First-principles data

Task: estimate the GFN1-xTB (tight binding) result for orthorhombic Sn2GeSi in Pmm2 (+1% strain along [001], no Poisson relaxation).
Answer: E(ε) − E(0) 0.754 meV/atom and uniaxial tensile stress (negative in compression) 0.828 GPa

Task: estimate the PET-OMAD-S (machine-learned potential) result for CsCl-type ruthenium monoaluminide (uniaxially strained by -1.5% along [001]).
Answer: lowest ω_opt(Γ) (< 0 if imaginary) 317.2 cm^-1